Simulation summary

Q: What does DFT-r2SCAN give for TaNb3P4 (C2/m)?
A: The heat of formation is -0.66 eV/atom.

Q: What does TPSS give for AlSbO$_{2}$Se$_{2}$ (Cmmm, orthorhombic)?
A: The near-Fermi-level density of states (DOS, window half-width ≈ 0.2 eV) is 0.345 states/eV per atom.

Q: What does DFT-PBEsol give for Sr$_{2}$CaO$_{3}$ (P$\bar{3}$m1, trigonal) (+2.4% biaxial strain in the (0001) plane)?
A: The lowest Γ-point phonon frequency excluding acoustic modes (imaginary reported as negative) is 95.97 1/cm.

Task: estimate the MACE-MPA-0 (machine-learned potential) result for Na$_{2}$TaNbSe$_{6}$ (Fm$\bar{3}$m, cubic) (at 4 GPa).
Answer: mean atomic volume 25.0 Å³/atom

Task: estimate the DFT-PBEsol result for FeNbO4 (Cmmm) (spins alternating (110) planes).
Answer: total magnetic moment per atom 0.00 μB/atom

Task: estimate the DFT (LDA) result for Hf$_{2}$GeSn (P3m1, trigonal).
Answer: near-Fermi-level density of states (DOS, window half-width ≈ 0.2 eV) 1.093 states/eV per atom

Task: estimate the DFT-PBEsol result for InGa$_{2}$AlS$_{6}$ (Cm, monoclinic).
Answer: mean atomic volume 19.8 Å³/atom

Q: What does PET-OMat-S (machine-learned potential) give for Hf$_{5}$NbN$_{6}$ (C2/m, monoclinic)?
A: The Voigt–Reuss–Hill shear modulus is 127.2 GPa, the Young's modulus (Voigt–Reuss–Hill average) is 328.0 GPa, the Poisson's ratio (Voigt–Reuss–Hill average) is 0.290, the longitudinal sound speed in the polycrystalline material is 5.798 km/s, the aggregate shear-wave velocity V$_{S}$ is 3.154 km/s and the Debye characteristic temperature from elastic data is 463.1 K.